Calculated properties

Within r²SCAN, C on Al's site in zinc-blende AlP (F-43m) (charge +1) is found to have an isotropic on-site force constant of C of 12.5 eV/Å². Within HSE06-D3(BJ)//r2SCAN+rVV10, the etch step COF2(g) → COF (on 1 Ga and 1 N) + F (on 1 Ga) (COF2 breaking its C-F bond) on clean GaN(10-10) (periodic slab with a lateral area of 0.99 nm²) (remark: the saddle covers only a later part of the step) is found to have a theoretical HOMO–LUMO gap of the thin slab at the transition state, including surface states of 2.74 eV. Within rev-vdW-DF2, N2H4* → NH2NH* + H* on Rh(111) precovered with 3.0 CH2CHCH2/nm² (simulation cell of 1.01 nm² in the surface plane) is found to have a N-H separation at the saddle point for the dissociating bond of 1.51 Å, a rigid-slab imaginary frequency at the first-order saddle point, given as a positive number of 840 1/cm, a Q_ads^TS (Bader, net) of -0.04 e and a ZPE correction to Ea,fwd of -0.22 eV. Within CCSD(T)//ωB97X-D3(BJ), the gas-phase ion-pair formation e⁻ + SiMe2(iBu) → SiMe(iBu)⁺ + CH3⁻ + e⁻ (remark: not checked against measurements) is found to have a thermochemical onset at 0 K of 10.11 eV. Within harmonic transition-state theory on optB88-vdW//rev-vdW-DF2, the reaction Ti(CH3CH(CH2)CH3)F3* + H* → TiF3* + CH3CH(CH3)CH3* on Al-terminated γ-TiAl(110) (remark: the same calculation in rev-vdW-DF2 missed its lab check on barriers; a much lower path may exist) is found to have a log10(kf/s⁻¹) at 200 °C, per site at unit coverages of 0.7, a log10(kf/s⁻¹) at 300 °C, per site at unit coverages of 3.0, a log10(kf/s⁻¹) at 400 °C, per site at unit coverages of 4.6 and a log10 of the reverse rate coefficient in s⁻¹ per surface site at 300 °C, for unit coverages of the reacting species of 5.2. the reaction CH3NH2* → CH2NH2* + H* on Si-terminated tetragonal WSi2(112) was studied in rev-vdW-DF2 (remark: not checked against measurements), where its ΔrE for separately adsorbed species equals -0.04 eV. Sb-substituted polar orthorhombic ZrO2 with Sb on 12.5% of cation sites and 3.12% of the O sites vacant to compensate it (σ = 0, one Zr28Sb4O62 SQS supercell, coherent polarization reversal with polar/spacer layer exchange) was studied in r²SCAN (remark: not checked against measurements), where its polarization switching barrier equals 39.0 meV per formula unit, its energy of the switched state relative to the initial state, with the dopant sites unchanged equals 35.1 meV per formula unit and its spontaneous polarization Ps (half the switched charge along c) equals 35.7 μC cm⁻². Within RPBE, O at the asymmetric 104° grain boundary (2 -3 5)/(-1 0 -1) in MnP-type NiSi (minimum-energy arrangement found, solute density 3.16 atoms nm⁻²) (remark: not checked against measurements; the solute changed the boundary's structure; may depend on the cell's size) is found to have a total segregation energy divided by the number of solute atoms (from the most stable site in bulk NiSi, negative if bound) of -2.64 eV. Within HSE, interstitial W in wurtzite AlN (P63mc) (remark: a lower state may be missing; this method missed its lab check on levels) is found to have a ZPL position for hole capture by a center of charge +1 of 2.96 eV, a lattice reorganization energy λ (h⁺ capture, initial q = +1) of 0.62 eV, an average vibrational quantum for hole capture by a center of charge +1 of 87 meV, a Huang–Rhys factor S (lower bound, hole capture, q = +1) of 7.1, a classical barrier height Eb for nonradiative h⁺ capture at q = +1 of 2.22 eV and an emission peak energy for radiative hole capture in charge state +1 of 2.34 eV. Within LAK on r2SCAN geometries, an In atom (bonded to 6 O; 2.66 Å from the defect) at interstitial H (charge -1; as a hydroxyl; nearest metals Zn at 2.0 Å, In at 2.4 Å, In at 2.7 Å, In at 2.7 Å and In at 3.0 Å) in amorphous In-Zn oxide (In:Zn = 1:1) (remark: such values missed their lab check, which had only other elements; a learned potential made the glass; metals trap two of the electrons, and in HSE06 such forms are almost never as stable as charge +1) is found to have a nuclear quadrupole interaction constant C_Q(¹¹⁵In) of -185 MHz. An O atom (bonded to 3 Ga; 3.06 Å from the defect) at an O vacancy (charge 0; the missing O was bonded to 2 In and 1 Zn; nearest metals Zn at 1.6 Å, In at 1.9 Å, In at 1.9 Å, Ga at 3.3 Å and Zn at 3.6 Å) in amorphous InGaZnO4 cooled from the melt at 3 K/ps was studied in HSE06 on r2SCAN geometries (remark: such values missed their lab check; a learned potential made the glass), where its ¹⁷O QCC (C_Q) equals 5.12 MHz. A Cl atom (in Cl3HHfInO2; bonded to Hf; accepting 2 H bonds from O) of the adsorbed product of the step In-O-H* + HfCl4 → In-O-HfCl3* + HCl (earlier: InMe3 binds at O-H and loses Me as CH4, then H2O replaces the grafted group's Me with OH, releasing CH4 (twice)) on α-cristobalite SiO2(101) surface with 4.9 single silanol groups per nm² (0.61 nm⁻² coverage) was studied in HSE06 ΔSCF on r2SCAN+rVV10 geometries (remark: not checked against measurements; the product may have lower forms), where its chemical shift ΔEb of the chlorine 2p3/2 binding energy relative to chlorine bonded to hafnium in HfCl4 vapour equals -1.20 eV. SiH3 adsorbed on Si-terminated MnP-type RhSi(011) (axes b < a < c) was studied in r2SCAN+rVV10//rev-vdW-DF2 (remark: the same calculation in rev-vdW-DF2 missed its lab check; some starts fell apart, so it may be short-lived), where its energy of formation from SiH4(g) and H2(g) equals -1.26 eV. Within r2SCAN+rVV10, a C atom (in C2H6N; bonded to 3 H and N; one of 2 alike) of the adsorbed product of the step HfCp(NMe2)3 → Hf(C5H5)(NMe2)2* + NMe2* on pristine TiN(100) (0.86 nm⁻² coverage) (remark: the program warned about the relaxation's electronic state; the product may have lower forms) is found to have a length of the shortest carbon–hydrogen bond of 1.09 Å, a C-H bond length (max) of 1.11 Å, a C–N bond length of 1.44 Å and a z − z(top heavy atom of the adsorbate-free surface) of 2.9 Å. Within LAK + Landauer transport, O at the Σ7 (21-30)[0001] symmetric tilt grain boundary in hcp Ru (interstitial, 3.28 solute atoms/nm²) (remark: the same calculation in r2SCAN missed its lab check on pure metals' clean boundaries) is found to have an impurity-induced excess boundary resistance (resistance × area) of 0.168 fΩ m², a resistance-area product of 0.747 fΩ m², an average electron reflection coefficient of 52.3 % and a G/A (Landauer) of 0.6997 ×10¹⁵ S/m². Within RPBE, interstitial H at the coincidence interface of NiAl(110) with Si-terminated 3C-SiC(111) (one impurity atom per 1.16 nm², near-coincidence match of 10:14 surface cells, in-plane rotation 10.9°, misfit accommodated by straining SiC 1.4% and -0.6%) (remark: the same calculation in r2SCAN missed its lab check; an idealized interface, with no sites tried inside the SiC; includes a transfer of charge that parted faces wouldn't have) is found to have a ΔW_sep per solute atom (Rice-Wang), solute on the SiC fracture surface, negative for embrittlement of -1.68 eV.